B1 sodium bromide, (001) surface plane, 11.9 Å thick film; r²SCAN (remark: doubtful: it includes the strain energy of another functional's geometry); surface energy per unit area: 0.2 J m⁻² [expt.: surface energy = 0.178 J/m² ((001) face, extrapolated to 0 K, cleavage or contact angle)]